Computed values

| Crystal | System | Theory | Remark | Binding energy (positive if bound) relative to interstitial F 3.8 Å into the amorphous SiO2, Fermi level at mid-gap of amorphous InGaZnO4 [eV] | Binding energy (positive if bound) relative to interstitial F 3.8 Å into the amorphous SiO2, Fermi level at the CBM of amorphous InGaZnO4 [eV] |
|---|---|---|---|---|---|
| oxygen vacancy with incorporated fluorine near the interface between amorphous SiO2 and the amorphous InGaZnO4 beneath it | 0.8 Å from interface 1 on the amorphous InGaZnO4 side | DFT (r2SCAN) | one site in one model; a lower structure may be missing; not checked against measurements | 2.88 | 2.88 |